First-principles data

Calculations on a 5-atom Mg cluster on monolayer 1T-PtSe2 (lowest heaped or upright form) with r2SCAN+rVV10 yield a r_min(Mg-Mg) within the cluster of 2.87 Å, a d_min to surface Se of 2.53 Å, a net spin magnetization of the cluster by Hirshfeld partitioning of 0.0 μB and a cluster–support adhesion energy, E_adh (gas-phase cluster fixed in the adsorbed geometry as reference, positive for binding) of 4.48 eV.